With PET-OMat-S (machine-learned potential), we obtain for NbW$_3$C$_2$N$_2$ (space group Pmm2, no. 25) (ε$_{biax}$ = -1% in the (001) plane) an energy relative to the unstrained cell of 5.459 meV/atom and a mean in-plane stress, positive in tension of -8.292 GPa.
With PBEsol, we obtain for ordered CdS$_{0.375}$Te$_{0.625}$ (space group P3m1, no. 156) ([0001] axis strained uniaxially by +2%) an energy relative to the unstrained cell of 1.937 meV/atom and a uniaxial stress, positive in tension of 1.124 GPa.
Calculations on InGaO$_3$ (space group R32, no. 155) ((0001) plane strained biaxially by +1%, remaining dimensions unchanged) with PBEsol yield an energy relative to the unstrained cell of 3.023 meV/atom and a mean in-plane stress, positive in tension of 4.677 GPa.
With PET-OMat-S (machine-learned potential), we obtain for famatinite Cu$_3$SbS$_4$ (ε$_{biax}$ = +1.5% in the (100) plane) an energy relative to the unstrained cell of 1.755 meV/atom and a mean in-plane stress, positive in tension of 0.977 GPa.